* amorphous Al2O3 with 7.2 OH/nm², reaction C6H6O3P* + H* → C6H6 + HO3P* at a full inhibitor layer of phenylphosphonic acid (bound by PhPO3H2 + OH* → PC6H6O3* + H2O; 3.6 per nm²), slab cell with a surface area of 1.11 nm²: ωB97M-V//r2SCAN+rVV10 (remark: r2SCAN+rVV10 missed its lab check on layers' densities and losses; a higher saddle may lie on the way; one patch of a glass that a learned potential made; the slab has a lower form) kinetic barrier 2.96 eV